## a bilayer of ZrSSe (S-Zr-Se from the bottom) on SnS2 in AbC CbA stacking, sites lettered from the bottom, anions in capitals, strained to a common lattice
HSE06-D3(BJ) on r²SCAN+rVV10 geometries results
remark: not checked against measurements
electrostatic potential step (vacuum above minus below): -98.2 mV